Calculated properties

[rev-vdW-DF2//r2SCAN+rVV10] clean Ge(001)-(2×1), reaction AsH2C(CH3)3(g) → AsHC(CH3)3* + H* (dissociative adsorption; AsHC(CH3)3 goes to the Ge atom and H to the Sn atom) at neighbouring atoms of two dimers in one row (bare Ge and bare Sn), 2.56 nm² surface cell (remark: r2SCAN+rVV10 missed its lab check on barriers): activation barrier (from the adsorbed state) = 0.72 eV, transition-state energy (relative to the separated reactants) = -0.27 eV, reverse barrier = 0.64 eV
[r2SCAN+rVV10] bare bixbyite Y2O3(111), etch step *OH + *OH → *O + H2O(g) (H2O forming from OH and a neighbouring OH; once the site has reacted with 2 HBr), 1.94 nm² cell (remark: not checked against measurements; the initial surface may have a lower form; the saddle may be that of another motion): activation barrier = 2.20 eV, reverse barrier (from the adsorbed products) = 0.07 eV
[ωB97M-V//r2SCAN+rVV10] MgF2(110), ligand transfer F* + SiCl3(CH3) → Cl* + SiFCl2(CH3), which hands Cl to a top Mg atom (originally bonded to 5 F), 1.58 nm² cell (remark: r2SCAN+rVV10 missed its lab check on barriers): activation barrier (from the adsorbed state) = 0.82 eV, transition-state energy (relative to the separated reactants) = -0.11 eV, reverse barrier (from the adsorbed products) = 0.60 eV
[rev-vdW-DF2//r2SCAN+rVV10] otherwise clean Ge(001)-2×1, reaction Al(CH3)2* → AlCH3* + CH3* (decomposition of an adsorbed fragment; the group's CH3 moves to a surface Ge atom that is three or more bonds from its site, and its Al atom bonds to a surface Ge atom that is bonded to its site) at neighbouring atoms of two dimers in one row (Ge-Al(CH3)2 and Ge-CH3), 2.56 nm² cell (remark: r2SCAN+rVV10 missed its lab check on barriers; a higher saddle may lie on the way; may be too high, as neighbouring dimers tilt alike at a saddle; the surface rearranged as it relaxed): activation barrier (from an intermediate) = 0.62 eV, reverse barrier (from an intermediate) = 0.68 eV
[r2SCAN+rVV10] β-Si3N4(0001) with 6.0 NH2 and 6.0 NH per nm², reaction N-SiH2(NEt2)* + N2H4 → N-SiH2(NHNH2)* + HNEt2 (co-reactant's ligand exchange; following N-H* + SiH2(NEt2)2 → N-SiH2(NEt2)* + HNEt2; the grafted Si is bonded to one NH of the surface), 1.50 nm² cell (remark: this method missed its lab check on barriers): activation barrier (from the adsorbed state) = 1.48 eV, transition-state energy (relative to the separated reactants) = 1.01 eV, reverse barrier (from the adsorbed products) = 1.36 eV, overall barrier (largest rise from any state to a later one, desorption included) = 1.48 eV
[HSE06-D3(BJ)//r2SCAN+rVV10 with a ωB97M-V cluster correction] α-cristobalite SiO2(101) with a single-silanol density of 4.9 nm⁻², reaction O-H* + SiMe2Cl2 → O-SiMe2Cl* + HCl (first ligand exchange), 1.63 nm² supercell (remark: r2SCAN+rVV10 missed its lab check on barriers): activation barrier (from the adsorbed state) = 0.91 eV, transition-state energy (relative to the separated reactants) = 0.29 eV, reverse barrier (from the adsorbed products) = 0.99 eV, overall barrier (largest rise from any state to a later one, desorption included) = 0.91 eV
[RPBE//r2SCAN+rVV10] uncovered Cu(110) surface, reaction N2H4 → NH2* + NH2* (dissociative adsorption), 1.08 nm² surface cell (remark: r2SCAN+rVV10 missed its lab check on barriers; a structure isn't fully relaxed): activation barrier (from the adsorbed state) = 0.78 eV, transition-state energy (relative to the separated reactants) = 0.32 eV, reverse barrier = 2.35 eV
[ωB97M-V//r2SCAN+rVV10] clean GaSb(110), reaction PH3(g) → PH2* + H* (dissociative adsorption; PH2 goes to the Ga atom and H to the Sb atom) at two bonded surface atoms (bare Ga and bare Sb), 1.58 nm² cell (remark: r2SCAN+rVV10 missed its lab check on barriers): activation barrier (from the adsorbed state) = 1.72 eV, transition-state energy (relative to the separated reactants) = 0.95 eV, reverse barrier = 1.00 eV
[HSE06-D3(BJ)//r2SCAN+rVV10] fluorinated α-Al2O3(0001) with 10.2 F/nm², ligand transfer F* + SiHCl(CH3)2 → H* + SiFCl(CH3)2, which hands H to a top Al atom (originally bonded to 2 O and 2 F), 1.37 nm² surface cell (remark: r2SCAN+rVV10 missed its lab check on barriers; the starting site has a lower form): activation barrier (from the adsorbed state) = 0.73 eV, transition-state energy (relative to the separated reactants) = 0.18 eV, reverse barrier (from the adsorbed products) = 0.50 eV
[HSE06-D3(BJ)//r2SCAN+rVV10 with a ωB97M-V cluster correction] Si(100)-(2×1), with one Br on each dimer atom, etch step (*Si)2(*SiBr)SiBr + H2O(g) → (*Si)2(*SiBr)Si(OH) + HBr(g) (H2O replacing Br), 1.18 nm² cell (remark: r2SCAN+rVV10 missed its lab check on barriers; a higher saddle may lie on the way; the saddle covers only a later part of the step; the saddle may be that of another motion): activation barrier (from the adsorbed state) = 0.88 eV, transition-state energy (relative to the separated reactants) = 0.60 eV, overall barrier (largest rise from any state to a later one, desorption included) = 0.88 eV
[rev-vdW-DF2//r2SCAN+rVV10] bare (110)-oriented GaAs substrate, etch step (*As)2(*AsCl)GaCl → the surface without it + GaCl(g) (GaCl leaving; once the site has reacted with 1 Cl2), 1.35 nm² surface cell (remark: not checked against measurements; a spin crossing wasn't calculated; a structure isn't fully relaxed; it's only for a move to another site; the saddle may be that of another motion): activation barrier = 2.11 eV, reverse barrier (from the adsorbed products) = 0.98 eV
[r2SCAN+rVV10] hydroxyl-terminated β-Ga2O3(010), 5.8 terminal OH and 5.8 bridging OH per nm², reaction O-GaMe2* + O → O-GaOMe* + Me (ligand's substitution by a radical; following O-H* + GaMe3 → O-GaMe2* + CH4; the grafted Ga is bonded to one O and one OH of the surface), 1.37 nm² surface cell (remark: not checked against measurements; a lower path may exist): activation barrier (from the adsorbed state) = 0.38 eV, transition-state energy (relative to the separated reactants) = -0.19 eV, reverse barrier (from the adsorbed products) = 1.89 eV
[r2SCAN on r2SCAN+rVV10 geometries] amorphous SiOCN with 11 at.% H (Si40O40N18C10H14 model), reaction Si-C + HCl → Si-Cl + H-C of one molecule with one Si-C bond, at one 1.98 Å Si–C linkage selected for a low-energy saddle point, target Si bonded to 3 O and 1 C, leaving C to 2 H and 2 Si, with Si–C–X angles of 101°, 102° and 140° (remark: barely checked against measurements; the glass is a bond-switching model; probably about 0.2 eV too low, to judge by coupled cluster on molecules; a higher saddle may lie on the way): activation barrier (from the molecule's lowest state beside the bond) = 0.55 eV
[r2SCAN+rVV10] fluorinated (10-10)-oriented wurtzite ZnO, fluorine areal density 11.9×10¹⁴ cm⁻², ligand transfer F* + BFCl2 → Cl* + BF2Cl, which hands Cl to a top Zn atom (originally bonded to 4 F and 1 O), 1.34 nm² surface cell (remark: this method missed its lab check on barriers; a barrierless path may exist; the surface is metastable, as it has a lower form): activation barrier (from the adsorbed state) = 0.09 eV, transition-state energy (relative to the separated reactants) = -1.09 eV, reverse barrier (from the adsorbed products) = 1.17 eV, overall barrier (largest rise from any state to a later one, desorption included) = 1.08 eV
[r2SCAN on r2SCAN+rVV10 geometries] carbon-doped oxide (SiCOH) with one CH3 per Si (amorphous Si22C22O33H66 model), reaction Si-CH3 + CH3OH → Si-OCH3 + CH4 of one molecule with one Si-CH3 bond, reaction at the bond whose TS lies lowest of those examined (remark: barely checked against measurements; the glass is a bond-switching model; probably about 0.2 eV too low, to judge by coupled cluster on molecules): activation barrier (from the molecule's lowest state beside the bond) = 1.82 eV
[rev-vdW-DF2//r2SCAN+rVV10] fluorinated rutile SnO2(110), with 9.3 F per nm², ligand transfer F* + HCl → Cl* + HF, which hands Cl to a top Sn atom (originally bonded to 5 O and 1 F), 1.29 nm² cell (remark: r2SCAN+rVV10 missed its lab check on barriers; sensitive to the slab's thickness): activation barrier (from the adsorbed state) = 0.84 eV, transition-state energy (relative to the separated reactants) = 0.56 eV, reverse barrier (from the adsorbed products) = 1.10 eV, overall barrier (largest rise from any state to a later one, desorption included) = 0.84 eV
[rev-vdW-DF2 on r2SCAN+rVV10 geometries] a-GeSe, reaction Ge-Ge + H2 → Ge-H + H-Ge of one molecule with one Ge-Ge bond, reaction at the bond whose TS lies lowest of those examined (remark: barely checked against measurements; a learned potential made the glass; probably about 0.2 eV too low, to judge by coupled cluster on molecules): activation barrier (from the molecule's lowest state beside the bond) = 0.31 eV
[HSE06-D3(BJ)//r2SCAN+rVV10] AlN(10-10), with one NH2 on each top Al and one H on each top N, reaction N-H* + Si2Cl6 → N-Si(SiCl3)Cl2* + HCl (first ligand exchange; SiCl3 = trichlorosilyl), 0.93 nm² cell (remark: r2SCAN+rVV10 missed its lab check on barriers; the saddle may be that of another motion): activation barrier (from the adsorbed state) = 0.40 eV, transition-state energy (relative to the separated reactants) = -1.30 eV, reverse barrier (from the adsorbed products) = 0.90 eV, overall barrier (largest rise from any state to a later one, desorption included) = 1.61 eV
[RPBE//r2SCAN+rVV10] otherwise adsorbate-free GaAs(110) surface, reaction H* + H* → H2(g) (recombinative desorption) at two bonded surface atoms (Ga-H and N-H), 1.35 nm² surface cell (remark: r2SCAN+rVV10 missed its lab check on barriers): activation barrier = 1.93 eV, reverse barrier (from the adsorbed products) = 0.99 eV
[RPBE//r2SCAN+rVV10] amorphous HfO2 surface bearing 6.7 OH groups per nm², reaction O-H* + O-HfCl3* → (O)2HfCl2* + HCl (later ligand exchange; following O-H* + HfCl4 → O-HfCl3* + HCl; the grafted Hf is bonded to one O and one OH of the surface), 1.19 nm² surface cell (remark: r2SCAN+rVV10 missed its lab check on barriers; a higher saddle may lie on the way; may be largely strain; one patch of a glass that a learned potential made): activation barrier = 1.15 eV, reverse barrier (from the adsorbed products) = 0.23 eV, overall barrier (largest rise from any state to a later one, desorption included) = 1.15 eV
[HSE06-D3(BJ)//r2SCAN+rVV10] hydroxylated anatase-phase TiO2 (001), terminal OH site density 4.7 per nm², reaction O-Ti(OiPr)3* → O-Ti(OH)(OiPr)2* + MeCH=CH2 (alkene elimination; following O-H* + Ti(OiPr)4 → O-Ti(OiPr)3* + iPrOH; the grafted Ti is bonded to one O and one OH of the surface), 1.28 nm² surface cell (remark: not checked against measurements; the forward barrier counts from a state in which a bond has already changed): activation barrier (from an intermediate) = 2.03 eV, reverse barrier (from the adsorbed products) = 1.18 eV
[rev-vdW-DF2//r2SCAN+rVV10] uncovered Pd(111) surface, reaction N2H4 → NHNH2* + H* (dissociative adsorption), 1.05 nm² surface cell (remark: r2SCAN+rVV10 missed its lab check on barriers; its electronic state is in doubt): activation barrier (from the adsorbed state) = 0.91 eV, transition-state energy (relative to the separated reactants) = -0.27 eV, reverse barrier = 0.92 eV
[HSE06-D3(BJ)//r2SCAN+rVV10] otherwise H-covered 3C-SiC(001)-2×1, reaction SiCl2(g) + CH3* → CH2(SiHCl2)* (insertion in a surface bond) at a surface Si atom, a neighbouring Si bears H, 1.52 nm² cell (remark: not checked against measurements): activation barrier (from the adsorbed state) = 2.09 eV, transition-state energy (relative to the separated reactants) = 1.43 eV, reverse barrier = 3.43 eV, overall barrier (largest rise from any state to a later one) = 2.09 eV
[RPBE//r2SCAN+rVV10] Cl-covered Ta(110) (0.8 Cl atoms per nm² on the terrace), etch step *TaCl + *Cl → TaCl2(g) (the Ta is an adatom, and takes Cl from the terrace), 1.23 nm² surface cell (remark: not checked against measurements; a higher saddle may lie on the way; its electronic state is in doubt): activation barrier = 0.27 eV